First-principles data

With r2SCAN+rVV10//rev-vdW-DF2, we obtain for the reaction Rh(acac)(cod)* → Rh(acac)* + cod* on Rh(211) precovered with 1.1 acac per nm² (1.78 nm² cell, acac: acetylacetonate, cod: 1,5-cyclooctadiene) (remark: the same calculation in rev-vdW-DF2 missed its lab check on clean surfaces' barriers; the barrier may be far too high, as the path may not begin at the reactant's lowest pose; close to its periodic image, so may depend on the cell's size; the clean surface was searched harder than the layer; DFT didn't follow the whole path; the slab's lower magnetic state isn't used) a change in transition-state energy from the clean surface, with both energies relative to the gas of 0.65 eV. Calculations on RuF₅* → RuF₄* + F* on Ru(0001) already carrying 9.8 × 10¹⁴ O adatoms/cm² (1.02 nm² cell) with RPBE//rev-vdW-DF2 (remark: it binds differently on the clean surface) yield a change in transition-state energy from the clean surface, with both energies relative to the gas of 3.41 eV.